When In2Ga2NSb3 (R3m) is calculated with DFT (PBE), the E_form is 0.22 eV atom⁻¹.
We ran MACE-MPA-0 (machine-learned potential) on RuIr (P-6m2) and found that its E_form is -0.03 eV atom⁻¹.
When CsAu2I3 (Cmcm) is calculated with PET-OMat-S (machine-learned potential), the E_form is -0.62 eV atom⁻¹.
We ran AM05 on PtRh2Ni3Al6 (Pmm2) and found that its E_form is -0.84 eV atom⁻¹.
We ran DFT (PBE) on Sr2CuWS6 (Fm-3m) and found that its E_form is -0.82 eV atom⁻¹.
When Y3Sc4N7 (C2/m) (C2/m ordering, 48% unlike pairs) is calculated with DFT (r2SCAN), the E_form is -2.08 eV atom⁻¹.
We ran PET-OMAD-S (machine-learned potential) on Cs6CdZnBr10 (I-42m) and found that its E_form is -1.63 eV atom⁻¹.
When NiHfO3 (R-3) is calculated with DFT (PBE), the E_form is -2.21 eV atom⁻¹.
We ran DFT (PBEsol) on Mn3Pt3SbP2 (P-6) (remark: doubtful: it includes the strain energy of another functional's geometry) and found that its E_form is -0.21 eV atom⁻¹.
When HfNb5N6 (P-6m2) is calculated with PET-MAD-S 1.6 (machine-learned potential), the E_form is -1.43 eV atom⁻¹.
We ran TPSS on WMo2Si6 (C222) and found that its E_form is -0.48 eV atom⁻¹.
We ran DFT (r2SCAN) on rutile tungsten dioxide (remark: doubtful: it includes the strain energy of another functional's geometry) and found that its E_form is -2.02 eV atom⁻¹. Measurements on WO2 (P21/c) find a formation enthalpy of -589.9 kJ/mol (298 K).
We ran DFT (PBEsol) on Fe3IrPt3Ni (P2/m) and found that its E_form is -0.09 eV atom⁻¹.
We ran DFT (PBE) on Hf3VO8 (Amm2) and found that its E_form is -3.13 eV atom⁻¹.
When GaSbCl (P-3m1) is calculated with vdW-DF-C09, the E_form is -0.26 eV atom⁻¹.
When SrZnSi2O6 (C2/c) is calculated with DFT (PBEsol), the E_form is -2.71 eV atom⁻¹.